Computed values

Crystal  Symmetry  Method  Remark  E_mix (ref. Na₂Mn₃Te₄ and Li₂Mn₃Te₄, both Cm) [meV atom⁻¹]
monoclinic NaLiMn₃Te₄  Cm  rev-vdW-DF2  doubtful: it includes the strain energy of another functional's geometry  0.963